Relaxed structures from a DFT study of these cases:
- N on O's site with added H near the interface of amorphous SiO2 on amorphous InGaZnO4
- N on O's site near the interface of amorphous SiO2 on amorphous InGaZnO4

They can include metastable forms and reference structures, such as a clean host or a free molecule. Learned potentials proposed many of the starting structures, and made any amorphous part.

A periodic cell (Ga20HIn20NO149Si35Zn20, charge +5, net moment 1 μB), relaxed in HSE06:
246
Lattice="11 0 0 0 11 0 0 0 26.3236" pbc="T T T"
O 9.916 0.316 0.045
O 7.692 9.727 0.036
N 5.278 7.368 0.2
O 7.287 1.621 0.425
Zn 0.538 5.816 0.541
Ga 6.42 0.069 0.634
O 1.351 7.628 0.567
O 4.012 7.7 0.739
O 2.597 2.641 0.802
O 2.904 10.634 0.979
O 6.081 6.968 1.074
O 9.974 8.895 1.128
O 8.78 5.883 1.205
Zn 9.491 1.361 1.539
In 7.261 4.463 1.904
O 0.815 4.831 2.122
Ga 0.709 8.675 2.142
In 2.03 1.09 2.193
Zn 2.664 4.079 2.211
In 8.733 7.609 2.177
O 8.821 3.171 2.341
O 5.804 10.668 2.266
Zn 4.274 9.415 2.623
O 0.185 2.013 2.745
O 3.961 5.368 2.715
Ga 10.517 3.74 2.884
O 5.912 3.105 2.97
O 2.391 8.496 3.017
O 0.724 10.396 2.99
O 8.812 0.521 3.138
O 10.612 7.575 3.28
O 2.963 2.574 3.532
Zn 7.288 10.414 3.569
O 3.47 10.968 3.584
O 6.85 5.562 3.682
Zn 3.386 6.943 3.667
O 7.869 8.615 3.671
Ga 5.197 4.628 3.822
In 4.918 1.426 3.876
Zn 7.874 2.214 3.934
O 4.847 8.221 4.277
Ga 2.075 9.974 4.27
In 10.483 0.648 4.401
O 10.069 4.705 4.367
Zn 0.417 6.047 4.375
O 6.658 0.786 4.764
Zn 6.536 7.419 4.793
O 2.171 6.266 5.048
In 9.553 8.341 5.039
O 1.463 0.695 5.319
Ga 2.476 2.242 5.311
In 8.27 4.938 5.444
O 4.548 4.682 5.519
O 9.448 2.05 5.557
O 7.002 3.321 5.652
O 8.209 6.961 5.709
O 10.506 9.97 5.71
O 4.214 1.87 5.889
O 2.393 9.152 5.872
Zn 4.471 8.856 6.12
O 10.904 7.131 6.2
O 1.711 3.558 6.322
Ga 2.898 5.046 6.347
In 7.642 1.356 6.625
Ga 1.614 7.652 6.656
Ga 5.41 3.551 6.794
O 7.834 10.312 6.92
O 5.941 7.776 6.95
Zn 10.251 3.088 7.062
In 1.401 10.655 7.244
O 9.195 4.94 7.38
O 2.712 6.461 7.516
Ga 4.366 0.885 7.605
Zn 9.65 9.988 7.573
O 4.45 10.085 7.568
Ga 9.849 6.674 7.691
O 5.925 1.882 7.82
Ga 7.181 8.839 7.793
O 3.779 3.92 7.892
O 6.312 4.862 7.87
O 2.568 1.199 8.014
O 8.619 2.49 8.172
O 8.956 8.213 8.192
O 10.738 0.355 8.262
O 1.315 8.792 8.277
Ga 2.191 2.979 8.375
Zn 5.578 6.593 8.489
O 0.384 3.308 8.697
Ga 7.759 4.055 8.7
O 0.168 6.261 8.938
Zn 9.588 1.329 9.484
In 2.168 6.893 9.496
O 4.184 7.573 9.546
O 6.658 9.073 9.543
O 4.676 0.627 9.741
Zn 4.683 4.088 9.715
Ga 10.665 4.681 9.695
In 4.571 9.541 9.717
Ga 6.3 1.442 9.866
O 7.87 0.565 10.118
O 6.521 3.292 10.054
O 8.839 4.777 10.062
Zn 0.819 9.475 10.124
O 2.949 2.918 10.166
O 6.262 6.203 10.466
O 3.454 5.473 10.581
In 8.259 9.553 10.791
O 2.676 10.027 10.793
O 10.26 10.349 10.855
In 2.938 1.038 10.986
Ga 7.877 5.887 11.25
O 1.331 7.867 11.181
O 0.486 4.88 11.332
Ga 4.714 6.709 11.328
O 9.718 2.268 11.388
Zn 2.331 4.181 11.491
O 8.959 7.312 11.636
O 6.06 1.618 11.922
In 7.792 2.744 11.956
Ga 10.594 0.728 12.09
O 1.217 1.561 12.095
O 4.697 8.47 12.063
In 0.106 6.809 12.452
Zn 10.687 3.709 12.626
O 7.499 4.673 12.608
O 7.502 9.554 12.713
In 2.668 8.845 12.797
O 3.663 1.095 12.961
O 4.526 5.728 13.047
Si 5.232 1.354 13.31
O 2.441 4.111 13.424
O 2.136 6.797 13.455
Zn 8.508 8.015 13.468
Ga 5.73 9.133 13.533
O 9.868 10.904 13.571
O 10.206 5.395 13.669
O 10.391 8.299 13.8
O 1.332 10.085 13.774
O 5.889 0.01 13.931
Si 3.088 5.561 13.879
Zn 7.868 0.135 13.982
In 2.003 2.018 14.034
O 8.289 2.079 13.999
In 5.965 4.483 14.008
O 10.889 2.595 14.141
O 5.317 2.63 14.25
Si 10.846 9.772 14.285
O 6.765 7.745 14.372
O 4.05 9.112 14.526
Si 9.509 2.533 15.003
Si 9.825 5.431 15.25
O 3.538 5.508 15.421
O 8.761 6.639 15.521
O 9.162 3.998 15.594
O 6.441 5.386 15.672
Si 7.138 6.801 15.674
O 10.447 9.957 15.853
O 2.213 1.948 15.982
O 0.154 5.669 16.129
Si 4.013 9.573 16.095
O 9.767 1.52 16.22
O 7.922 10.771 16.279
O 5.347 10.441 16.35
O 2.732 10.43 16.541
Si 9.521 10.996 16.67
O 4.507 3.586 16.93
Si 3.726 4.983 16.942
O 6.691 7.552 17.019
Si 6.546 0.102 17.143
O 4.143 8.292 17.055
Si 2.477 0.919 17.164
O 6.302 1.679 17.372
O 2.244 4.82 17.569
Si 0.77 5.473 17.599
Si 5.272 7.415 17.795
Si 4.968 2.428 17.936
O 4.608 5.961 17.882
O 3.774 1.348 18.061
O 1.224 0.868 18.184
O 9.792 10.86 18.242
O 0.867 6.928 18.306
O 10.795 4.527 18.474
O 6.687 10.406 18.585
Si 10.904 0.714 19.068
O 5.708 7.977 19.262
O 10.213 2.131 19.439
O 5.311 3.079 19.392
O 2.859 8.175 19.594
Si 1.482 7.319 19.726
Si 6.074 9.479 19.712
Si 10.553 3.656 19.788
O 4.675 10.017 20.372
O 0.255 10.936 20.433
O 1.878 5.995 20.562
O 0.46 8.268 20.551
Si 4.817 3.818 20.715
O 9.392 4.372 20.71
O 5.053 5.435 20.729
O 0.79 3.634 20.817
Si 3.523 8.977 20.815
O 7.162 9.51 20.921
O 3.249 3.666 20.974
Si 1.971 4.576 21.308
Si 0.762 9.686 21.28
O 2.357 9.752 21.615
O 4.258 7.883 21.843
O 5.572 3.232 22.026
Si 5.052 6.451 21.957
O 6.6 6.896 22.139
O 6.419 0.762 22.172
Si 9.127 3.98 22.232
O 8.136 2.733 22.255
Si 7.012 10.298 22.291
O 9.109 7.814 22.616
Si 6.66 2.271 22.666
H 5.241 8.887 22.721
O 10.963 9.711 22.686
O 2 4.963 22.903
Si 7.931 6.797 22.977
O 10.415 3.61 23.131
O 8.466 5.255 23.099
O 5.923 9.402 23.231
O 8.362 10.268 23.159
O 4.504 5.741 23.328
Si 9.6 9.212 23.308
Si 3.129 5.209 24.024
O 6.628 2.302 24.291
O 7.542 7.095 24.563
Si 10.565 3.462 24.719
O 3.268 3.812 24.86
O 9.778 9.017 24.899
O 3.017 1.042 25.065
O 0.886 2.669 25.127
O 2.688 6.415 25.07
In 6.268 8.7 25.162
O 2.925 9.168 25.17
O 9.138 2.84 25.252
O 10.55 4.981 25.407
Si 2.474 2.534 25.513
In 8.537 5.566 25.524
Si 7.537 2.663 25.558
O 5.102 10.473 25.763
Si 3.434 10.635 25.797
Si 2.703 7.763 25.977
O 7.119 4.156 26.124
Si 9.397 9.841 26.245

A periodic cell (Ga20HIn20NO149Si35Zn20, charge +5, net moment 1 μB), relaxed in HSE06:
246
Lattice="11 0 0 0 11 0 0 0 26.3236" pbc="T T T"
O 9.809 0.38 0.023
N 5.262 7.338 0.063
O 7.592 9.745 0.064
O 7.176 1.631 0.419
Zn 0.606 5.749 0.453
O 1.328 7.604 0.539
O 4.002 7.614 0.646
Ga 6.334 0.071 0.679
O 2.509 2.597 0.773
O 6.088 6.898 0.886
O 2.546 10.564 0.884
O 9.934 8.905 1.029
O 8.725 5.838 1.171
Zn 9.431 1.386 1.553
In 7.186 4.451 1.87
O 0.793 4.799 2.067
In 8.746 7.591 2.11
Ga 0.725 8.68 2.087
In 1.947 1.065 2.181
Zn 2.636 4.037 2.192
O 8.767 3.178 2.315
O 5.759 10.658 2.325
O 0.123 2.004 2.747
O 3.939 5.323 2.703
Zn 4.303 9.355 2.74
Ga 10.473 3.744 2.846
O 5.882 3.064 2.97
O 2.393 8.475 2.999
O 0.66 10.357 3.006
O 8.76 0.53 3.143
O 10.609 7.568 3.214
O 2.917 2.544 3.517
O 3.406 10.944 3.523
O 7.856 8.58 3.611
Zn 7.276 10.387 3.602
O 6.803 5.536 3.658
Zn 3.35 6.895 3.652
Ga 5.168 4.588 3.829
In 4.872 1.381 3.876
Zn 7.799 2.213 3.925
O 10.046 4.717 4.325
O 4.828 8.166 4.302
Ga 2.027 9.953 4.263
In 10.436 0.642 4.41
Zn 0.404 6.043 4.352
O 6.619 0.762 4.782
Zn 6.533 7.376 4.762
O 2.15 6.233 5.038
In 9.542 8.31 4.989
O 1.428 0.674 5.313
Ga 2.439 2.227 5.303
In 8.272 4.91 5.441
O 4.519 4.65 5.524
O 9.419 2.054 5.563
O 6.977 3.317 5.64
O 8.198 6.937 5.671
O 10.466 9.943 5.683
O 4.167 1.821 5.876
O 2.379 9.138 5.864
O 10.89 7.12 6.183
Zn 4.452 8.804 6.16
O 1.686 3.538 6.327
Ga 2.87 5.027 6.353
In 7.62 1.347 6.632
Ga 1.587 7.653 6.669
Ga 5.398 3.548 6.808
O 7.809 10.304 6.924
O 5.941 7.753 6.963
Zn 10.244 3.043 7.087
In 1.388 10.653 7.25
O 9.187 4.927 7.377
O 2.701 6.463 7.507
Zn 9.636 9.972 7.548
Ga 4.355 0.865 7.602
O 4.436 10.063 7.584
Ga 9.844 6.658 7.685
O 5.896 1.886 7.809
Ga 7.173 8.829 7.801
O 3.757 3.914 7.896
O 6.301 4.845 7.89
O 2.561 1.179 8.035
O 10.7 0.381 8.2
O 8.601 2.475 8.184
O 8.951 8.197 8.176
O 1.294 8.795 8.278
Ga 2.185 2.959 8.393
Zn 5.593 6.586 8.516
O 0.381 3.292 8.713
Ga 7.753 4.04 8.718
O 0.171 6.247 8.928
Zn 9.58 1.299 9.493
In 2.177 6.863 9.502
O 4.183 7.559 9.56
O 6.659 9.04 9.557
Zn 4.685 4.068 9.719
Ga 10.668 4.673 9.704
In 4.576 9.528 9.735
O 4.685 0.612 9.754
Ga 6.306 1.424 9.904
O 7.869 0.524 10.102
O 6.521 3.273 10.069
O 8.842 4.77 10.069
O 2.955 2.901 10.178
Zn 0.837 9.446 10.152
O 6.272 6.194 10.48
O 3.465 5.454 10.59
In 8.264 9.529 10.807
O 2.686 10.01 10.817
O 10.275 10.35 10.843
In 2.947 1.021 11.004
O 1.351 7.837 11.192
O 0.501 4.863 11.336
Ga 7.887 5.88 11.264
Ga 4.721 6.696 11.343
O 9.718 2.245 11.404
Zn 2.348 4.164 11.511
O 8.972 7.308 11.642
O 6.092 1.59 11.936
In 7.806 2.739 12.005
Ga 10.607 0.71 12.103
O 1.229 1.548 12.115
O 4.712 8.456 12.087
In 0.129 6.79 12.471
Zn 10.715 3.68 12.633
O 7.503 4.67 12.625
O 7.526 9.541 12.737
In 2.696 8.829 12.838
O 3.686 1.087 12.974
O 4.537 5.717 13.056
Si 5.256 1.337 13.325
O 2.456 4.099 13.445
O 2.154 6.785 13.486
Zn 8.534 8.002 13.486
Ga 5.753 9.115 13.56
O 9.892 10.884 13.587
O 10.216 5.369 13.664
O 10.419 8.286 13.813
O 1.359 10.074 13.8
Si 3.107 5.547 13.905
O 5.913 10.996 13.946
Zn 7.893 0.118 14.033
O 8.321 2.062 14.034
In 5.97 4.488 14.037
In 2.025 1.998 14.063
O 10.919 2.581 14.161
O 5.355 2.62 14.252
Si 10.871 9.758 14.31
O 6.789 7.717 14.382
O 4.083 9.096 14.567
Si 9.546 2.518 15.035
Si 9.859 5.418 15.251
O 3.595 5.484 15.436
O 8.799 6.628 15.519
O 9.205 3.987 15.619
O 6.489 5.365 15.699
Si 7.177 6.785 15.69
O 10.477 9.944 15.878
O 2.272 1.935 16.006
O 0.205 5.672 16.099
Si 4.066 9.569 16.139
O 9.816 1.506 16.249
O 7.968 10.768 16.326
O 5.395 10.451 16.363
O 2.783 10.423 16.59
Si 9.569 10.986 16.718
O 4.532 3.579 16.975
Si 3.77 4.988 16.976
O 6.749 7.542 17.032
O 4.217 8.293 17.104
Si 6.585 0.09 17.192
Si 2.533 0.919 17.203
O 6.348 1.67 17.42
O 2.279 4.891 17.59
Si 0.8 5.533 17.587
Si 5.343 7.404 17.836
O 4.673 5.95 17.913
Si 5.02 2.431 17.984
O 3.823 1.353 18.107
O 1.276 0.885 18.217
O 0.856 7.011 18.247
O 9.869 10.855 18.288
O 10.83 4.584 18.463
O 6.718 10.364 18.611
Si 10.952 0.763 19.104
O 5.806 7.923 19.303
O 10.219 2.18 19.385
O 5.386 3.098 19.428
O 2.863 8.148 19.598
Si 1.407 7.44 19.687
Si 10.586 3.691 19.762
Si 6.146 9.434 19.768
O 0.43 8.499 20.426
O 4.729 9.932 20.39
O 0.329 0.111 20.535
O 1.536 6.135 20.627
Si 4.851 3.875 20.716
O 3.275 4.097 20.662
O 9.424 4.417 20.675
O 0.831 3.621 20.784
Si 3.586 8.892 20.841
O 5.457 5.377 20.928
O 7.243 9.489 20.948
Si 1.915 4.704 21.227
Si 0.867 9.802 21.283
O 2.449 9.754 21.605
O 4.178 7.702 21.801
O 6.536 0.844 21.957
O 5.192 3.054 22.082
Si 5.114 6.433 22.085
O 7.804 3.118 22.207
Si 9.058 4.072 22.18
Si 7.144 10.399 22.27
O 6.566 7.014 22.538
O 9.139 8.026 22.538
Si 6.49 2.293 22.61
O 1.999 4.922 22.847
O 0.17 9.729 22.758
O 8.662 10.618 22.837
Si 8.062 6.954 22.983
O 10.278 3.496 23.073
O 8.621 5.432 23.081
Si 9.682 9.44 23.183
O 4.495 5.669 23.403
O 6.26 9.65 23.362
Si 3.083 5.154 24.006
O 6.551 2.203 24.244
Si 10.501 3.384 24.655
O 7.962 7.271 24.684
O 9.584 9.141 24.811
O 3.166 3.764 24.854
H 8.687 7.994 24.855
O 2.929 1.002 25.019
O 2.578 6.35 25.047
O 0.796 2.562 25.068
In 6.028 8.834 25.078
O 2.906 9.111 25.113
O 9.029 2.882 25.232
O 10.574 4.905 25.342
Si 2.382 2.477 25.484
Si 7.418 2.629 25.515
In 8.556 5.4 25.507
Si 3.272 10.604 25.791
Si 2.667 7.715 25.926
O 4.933 10.498 25.906
O 7.002 4.141 26.062
Si 9.272 9.914 26.247

A periodic cell (Ga20HIn20NO149Si35Zn20, charge +5, net moment 1 μB), relaxed in HSE06:
246
Lattice="11 0 0 0 11 0 0 0 26.3236" pbc="T T T"
O 9.817 0.33 0.049
N 5.276 7.359 0.118
O 7.187 1.552 0.343
Zn 0.631 5.78 0.423
Ga 6.412 10.948 0.534
O 1.345 7.629 0.553
O 4.018 7.769 0.607
O 2.49 2.625 0.768
O 2.797 10.651 0.919
O 6.042 6.992 1.036
O 9.946 8.876 1.076
O 8.719 5.779 1.305
Zn 9.452 1.327 1.569
In 7.166 4.403 1.944
O 0.755 4.801 2.031
In 8.736 7.58 2.143
Ga 0.693 8.665 2.122
O 5.797 10.508 2.144
In 1.976 1.086 2.188
Zn 2.598 4.062 2.196
O 8.745 3.115 2.35
Zn 4.284 9.348 2.633
O 0.129 2.009 2.749
O 3.886 5.363 2.704
Ga 10.452 3.745 2.833
O 5.796 3.094 2.965
O 2.387 8.49 2.992
O 0.708 10.382 2.983
O 8.792 0.462 3.156
O 10.598 7.576 3.267
O 2.896 2.566 3.531
Zn 7.234 10.376 3.513
O 3.468 10.95 3.529
O 7.842 8.575 3.636
O 6.766 5.531 3.707
Zn 3.329 6.927 3.685
Ga 5.108 4.621 3.829
In 4.861 1.433 3.909
Zn 7.878 2.161 3.966
O 10.016 4.702 4.326
O 4.812 8.187 4.293
Ga 2.075 9.964 4.253
In 10.462 0.623 4.41
Zn 0.361 6.04 4.399
O 6.613 0.752 4.725
Zn 6.511 7.386 4.768
In 9.509 8.335 5.023
O 2.122 6.237 5.055
O 1.448 0.672 5.307
Ga 2.423 2.243 5.316
In 8.233 4.913 5.445
O 4.491 4.653 5.534
O 9.407 2.025 5.556
O 6.965 3.292 5.652
O 8.182 6.94 5.696
O 10.485 9.944 5.707
O 4.156 1.851 5.9
O 2.374 9.139 5.862
Zn 4.449 8.822 6.142
O 10.872 7.126 6.199
O 1.652 3.543 6.335
Ga 2.848 5.027 6.369
In 7.602 1.327 6.636
Ga 1.578 7.654 6.667
Ga 5.375 3.531 6.803
O 7.802 10.28 6.886
O 5.921 7.748 6.96
Zn 10.224 3.052 7.08
In 1.373 10.644 7.242
O 9.165 4.926 7.378
O 2.688 6.464 7.516
Ga 4.342 0.867 7.629
Zn 9.619 9.982 7.566
O 4.437 10.066 7.581
Ga 9.823 6.658 7.692
O 5.891 1.877 7.812
Ga 7.157 8.823 7.793
O 3.731 3.905 7.899
O 6.268 4.822 7.91
O 2.544 1.172 8.043
O 10.696 0.384 8.201
O 8.591 2.474 8.175
O 8.937 8.203 8.192
O 1.293 8.793 8.283
Ga 2.165 2.952 8.406
Zn 5.578 6.585 8.511
O 0.36 3.284 8.721
Ga 7.736 4.029 8.723
O 0.153 6.245 8.936
Zn 9.58 1.31 9.49
In 2.164 6.859 9.505
O 4.17 7.559 9.567
O 6.64 9.015 9.55
Zn 4.686 4.065 9.709
Ga 10.655 4.671 9.708
In 4.57 9.526 9.73
O 4.685 0.613 9.753
Ga 6.326 1.395 9.91
O 7.879 0.464 10.005
O 6.52 3.248 10.09
O 8.828 4.765 10.073
O 2.947 2.896 10.183
Zn 0.84 9.442 10.156
O 6.263 6.186 10.469
O 3.463 5.45 10.584
In 8.266 9.502 10.784
O 2.689 10.004 10.823
O 10.278 10.338 10.85
In 2.944 1.015 11
O 1.354 7.832 11.198
O 0.496 4.856 11.338
Ga 7.88 5.894 11.255
Ga 4.717 6.702 11.333
O 9.695 2.232 11.407
Zn 2.348 4.167 11.509
O 8.959 7.329 11.621
O 6.165 1.496 11.934
In 7.792 2.768 12.029
Ga 10.601 0.702 12.099
O 1.226 1.539 12.114
O 4.72 8.459 12.099
In 0.14 6.785 12.478
Zn 10.706 3.674 12.632
O 7.498 4.7 12.629
O 7.52 9.561 12.722
In 2.712 8.832 12.85
O 3.715 1.092 12.955
O 4.538 5.734 13.044
Si 5.286 1.327 13.314
O 2.464 4.11 13.443
O 2.158 6.793 13.501
Zn 8.541 8.025 13.468
O 10.191 5.372 13.649
Ga 5.77 9.124 13.57
O 9.899 10.883 13.594
O 10.422 8.286 13.805
O 1.369 10.069 13.808
Si 3.117 5.554 13.901
O 5.921 0.005 14.004
Zn 7.901 0.132 14.015
In 2.038 2.001 14.044
O 8.34 2.069 14.04
In 5.97 4.536 14.052
O 5.404 2.648 14.18
O 10.937 2.588 14.166
Si 10.88 9.754 14.312
O 6.827 7.736 14.401
O 4.114 9.11 14.584
Si 9.564 2.517 15.043
Si 9.875 5.417 15.248
O 3.647 5.487 15.42
O 9.226 3.987 15.629
O 8.835 6.633 15.559
O 6.522 5.388 15.714
Si 7.216 6.807 15.714
O 10.486 9.929 15.879
O 2.383 1.961 15.967
O 0.257 5.652 16.044
O 9.834 1.492 16.244
Si 4.101 9.569 16.16
O 7.988 10.751 16.398
O 5.439 10.417 16.453
O 2.829 10.446 16.596
Si 9.592 10.974 16.73
O 4.593 3.588 16.946
Si 3.822 4.993 16.963
O 6.769 7.564 17.052
O 4.212 8.268 17.098
Si 2.591 0.953 17.181
Si 6.622 0.08 17.277
O 6.383 1.667 17.473
Si 0.844 5.53 17.538
O 2.327 4.899 17.566
Si 5.357 7.414 17.843
O 4.717 5.945 17.919
Si 5.059 2.462 17.993
O 1.3 0.94 18.14
O 3.852 1.395 18.121
O 0.866 7.013 18.187
O 9.924 10.85 18.292
O 10.882 4.577 18.41
O 6.753 10.397 18.73
Si 0.009 0.79 19.063
O 10.267 2.195 19.346
O 5.788 7.95 19.313
O 5.401 3.188 19.416
Si 1.353 7.462 19.642
O 2.832 8.123 19.587
Si 10.664 3.695 19.72
Si 6.085 9.452 19.827
O 0.372 8.556 20.312
O 4.634 9.953 20.362
O 0.433 0.173 20.486
O 9.494 4.397 20.622
O 1.42 6.183 20.628
O 0.937 3.63 20.72
Si 4.92 3.989 20.71
O 3.365 4.342 20.674
Si 3.531 8.876 20.834
O 5.626 5.445 20.988
O 7.048 9.429 21.128
Si 1.929 4.785 21.212
Si 0.817 9.815 21.23
O 2.381 9.679 21.631
O 4.188 7.711 21.784
O 5.235 3.114 22.048
O 6.423 0.811 22.056
O 7.882 2.95 22.053
Si 9.064 4.008 22.097
Si 5.156 6.484 22.122
Si 6.982 10.366 22.424
Si 6.51 2.315 22.576
O 9.146 7.932 22.575
O 0.032 9.793 22.637
O 6.543 7.15 22.702
O 1.991 4.982 22.837
O 8.513 5.318 22.936
O 10.279 3.485 23.041
Si 8.087 6.852 23.057
O 8.471 10.436 23.057
Si 9.65 9.346 23.243
O 4.499 5.692 23.404
O 5.988 9.813 23.613
Si 3.073 5.208 23.999
O 6.573 2.321 24.209
Si 10.485 3.431 24.625
H 5.312 10.536 24.629
O 7.954 7.041 24.707
O 9.839 9.127 24.831
O 3.128 3.823 24.859
O 2.842 1.055 24.974
O 2.599 6.421 25.035
In 6.412 8.388 24.954
O 0.762 2.606 25.075
O 2.797 9.201 25.103
O 9.022 2.945 25.24
O 10.58 4.951 25.308
Si 2.341 2.535 25.481
Si 7.415 2.644 25.524
In 8.575 5.37 25.643
O 4.947 10.652 25.616
Si 3.236 10.673 25.724
Si 2.657 7.789 25.912
O 6.985 4.113 26.155
Si 9.362 9.836 26.196
O 7.656 9.644 26.255

A periodic cell (Ga20HIn20NO149Si35Zn20, charge +5, net moment 1 μB), relaxed in HSE06:
246
Lattice="11 0 0 0 11 0 0 0 26.3236" pbc="T T T"
O 9.826 0.274 0.077
O 7.585 9.692 0.119
N 5.14 7.684 0.31
O 7.228 1.615 0.373
Zn 0.613 5.751 0.382
O 1.262 7.638 0.492
Ga 6.236 0.163 0.61
O 3.839 7.528 0.616
O 2.61 2.603 0.747
H 7.223 8.995 0.714
O 2.489 10.577 0.797
O 8.402 5.987 1.113
O 9.907 8.827 1.167
O 5.792 8.112 1.334
Zn 9.487 1.366 1.54
In 7.257 4.357 1.847
O 0.874 4.791 1.984
Ga 0.764 8.652 2.123
In 2.034 1.053 2.159
Zn 2.735 4.042 2.155
O 8.885 3.171 2.271
In 8.837 7.453 2.342
O 5.869 10.791 2.32
O 0.229 1.995 2.742
O 4.053 5.319 2.684
Ga 10.591 3.733 2.807
Zn 4.54 9.286 2.758
O 5.975 3.054 2.979
O 2.449 8.432 2.985
O 0.733 10.332 3.029
O 8.866 0.565 3.179
O 10.692 7.552 3.323
O 3.521 10.882 3.447
O 3.018 2.525 3.489
Zn 3.413 6.876 3.644
Zn 7.384 10.42 3.578
O 6.914 5.525 3.658
O 7.932 8.616 3.718
Ga 5.272 4.593 3.834
In 4.96 1.352 3.856
Zn 7.895 2.206 3.954
Ga 2.152 9.91 4.22
O 10.107 4.721 4.265
In 10.552 0.655 4.419
O 4.899 8.132 4.355
Zn 0.464 6.024 4.455
O 6.699 0.744 4.802
Zn 6.609 7.379 4.865
O 2.237 6.212 5.044
In 9.614 8.369 5.1
O 1.541 0.676 5.281
Ga 2.536 2.234 5.284
In 8.351 4.886 5.428
O 4.603 4.64 5.52
O 9.508 2.05 5.582
O 7.057 3.295 5.639
O 8.312 6.91 5.684
O 10.559 9.995 5.771
O 4.257 1.81 5.861
O 2.454 9.139 5.857
O 10.976 7.122 6.21
Zn 4.514 8.794 6.186
O 1.775 3.536 6.314
Ga 2.958 5.027 6.362
In 7.689 1.33 6.64
Ga 1.671 7.666 6.692
Ga 5.47 3.531 6.807
O 6.026 7.74 6.979
O 7.895 10.297 6.974
Zn 10.299 3.037 7.108
In 1.421 10.66 7.212
O 9.269 4.9 7.362
O 2.775 6.461 7.519
Ga 4.414 0.849 7.593
Zn 9.703 9.972 7.649
O 4.538 10.05 7.6
Ga 9.901 6.635 7.687
O 5.957 1.869 7.816
Ga 7.23 8.83 7.841
O 3.831 3.907 7.897
O 6.381 4.846 7.859
O 2.618 1.174 7.999
O 8.655 2.458 8.201
O 9.009 8.176 8.175
O 10.79 0.36 8.295
O 1.362 8.805 8.274
Ga 2.247 2.951 8.377
Zn 5.642 6.566 8.525
O 0.446 3.296 8.708
Ga 7.799 4.027 8.718
O 0.227 6.239 8.931
Zn 9.612 1.295 9.528
In 2.216 6.873 9.513
O 4.229 7.557 9.56
O 6.715 9.047 9.591
Zn 4.716 4.064 9.739
Ga 10.715 4.666 9.704
O 4.708 0.608 9.755
In 4.62 9.524 9.764
Ga 6.324 1.428 9.904
O 6.555 3.277 10.057
O 8.883 4.785 10.052
Zn 0.864 9.475 10.137
O 7.891 0.552 10.181
O 2.993 2.898 10.173
O 6.292 6.175 10.483
O 3.489 5.453 10.594
O 2.713 10.014 10.822
In 8.295 9.535 10.868
O 10.295 10.347 10.87
In 2.971 1.025 11.014
O 1.358 7.854 11.181
O 0.526 4.868 11.341
Ga 7.912 5.866 11.265
O 9.747 2.259 11.408
Ga 4.747 6.689 11.354
Zn 2.366 4.157 11.507
O 8.976 7.304 11.66
O 6.054 1.639 11.938
In 7.82 2.709 11.996
Ga 10.63 0.721 12.122
O 1.248 1.562 12.113
O 4.727 8.455 12.08
In 0.137 6.802 12.464
Zn 10.722 3.698 12.636
O 7.52 4.649 12.616
In 2.693 8.837 12.826
O 7.536 9.521 12.78
O 3.677 1.086 12.992
O 4.551 5.708 13.063
Si 5.247 1.347 13.335
O 2.463 4.097 13.442
O 2.164 6.783 13.461
Zn 8.527 7.964 13.526
Ga 5.745 9.113 13.571
O 9.885 10.889 13.584
O 10.212 5.382 13.655
O 10.418 8.283 13.814
O 1.346 10.079 13.788
Si 3.112 5.547 13.899
O 5.909 10.997 13.926
O 8.305 2.057 14.024
In 5.989 4.467 14.032
Zn 7.885 0.108 14.056
In 2.025 2.006 14.073
O 10.906 2.577 14.149
O 5.338 2.615 14.283
Si 10.862 9.759 14.304
O 6.749 7.703 14.395
O 4.055 9.106 14.547
Si 9.53 2.519 15.02
Si 9.839 5.423 15.239
O 3.565 5.494 15.438
O 8.766 6.629 15.497
O 9.184 3.99 15.595
O 6.471 5.345 15.706
Si 7.141 6.773 15.702
O 10.451 9.943 15.869
O 2.198 1.926 16.022
O 0.173 5.68 16.097
Si 4.025 9.568 16.125
O 9.785 1.505 16.234
O 5.359 10.444 16.341
O 7.931 10.763 16.296
O 2.741 10.418 16.58
Si 9.531 10.984 16.696
O 4.486 3.574 16.97
Si 3.727 4.984 16.973
O 6.716 7.523 17.049
O 4.18 8.282 17.07
Si 6.547 0.083 17.173
Si 2.477 0.905 17.213
O 6.306 1.663 17.388
O 2.233 4.873 17.581
Si 0.757 5.524 17.589
Si 5.295 7.405 17.835
O 4.624 5.952 17.907
Si 4.98 2.416 17.965
O 3.782 1.339 18.095
O 1.227 0.861 18.238
O 0.818 6.999 18.256
O 9.799 10.857 18.265
O 10.767 4.576 18.446
O 6.675 10.36 18.593
Si 10.881 0.746 19.101
O 5.727 7.949 19.301
O 10.163 2.173 19.388
O 5.369 3.07 19.409
O 2.795 8.257 19.554
Si 1.423 7.404 19.683
Si 10.493 3.699 19.753
Si 6.086 9.457 19.766
O 4.67 9.987 20.378
O 0.19 0.015 20.503
O 1.762 6.046 20.495
O 0.406 8.351 20.52
O 3.172 3.722 20.701
Si 4.764 3.808 20.69
O 9.344 4.451 20.665
O 0.717 3.652 20.792
O 5.071 5.402 20.796
Si 3.491 8.985 20.825
O 7.188 9.516 20.945
Si 1.926 4.606 21.176
Si 0.739 9.739 21.297
O 2.332 9.808 21.6
O 4.046 7.778 21.787
O 6.516 0.852 21.946
Si 4.981 6.49 21.958
O 5.316 3.16 22.074
O 6.506 7.007 22.128
O 7.939 2.993 22.236
Si 9.043 4.121 22.195
Si 7.001 10.369 22.294
Si 6.548 2.298 22.601
O 9.027 7.934 22.615
O 10.993 9.705 22.739
O 2.037 4.915 22.78
Si 7.834 6.942 22.964
O 10.313 3.682 23.098
O 8.441 5.417 23.084
O 8.426 10.442 23.086
O 5.885 9.697 23.234
Si 9.562 9.318 23.296
O 4.484 5.806 23.393
Si 3.083 5.194 23.954
O 6.553 2.207 24.235
O 7.388 7.192 24.55
Si 10.466 3.466 24.677
O 3.211 3.821 24.827
In 5.82 8.673 24.848
O 9.685 9.04 24.899
O 2.904 1.047 24.963
O 2.465 6.37 24.971
O 0.817 2.728 25.108
O 2.926 9.116 25.054
O 9.083 2.75 25.175
O 10.401 4.964 25.417
In 8.406 5.62 25.428
Si 2.409 2.539 25.46
Si 7.483 2.621 25.467
Si 3.248 10.641 25.726
Si 2.568 7.736 25.846
O 4.909 10.508 25.853
O 7.078 4.118 26.038
Si 9.389 9.783 26.288
